Simulation summary

tetragonal LiEr3In4 intermetallic (#123)
functional: r2SCAN+rVV10
remark: 4f moments left out; the magnetic order is undecided
net magnetic moment: 0.05 μB/atom

trigonal gallium aluminum oxide (Ga4Al2O9) (#165)
functional: DD-r2SCANH with spin-orbit coupling
excess of the least direct gap over the band gap by DD-r2SCANH: 0.13 eV

tetragonal tantalum niobium carbide (Ta4NbC4) (#87), (001)-oriented surface
functional: DFT-r2SCAN
adsorption energy of whole H2O in r2SCAN: -0.70 eV

rhombohedral lanthanum yttrium oxide (LaYO2) (#166), (01-12)-oriented surface
functional: DFT-r2SCAN
remark: on (01−12), next to Y
energy of H2's fragments side by side in r2SCAN: -1.91 eV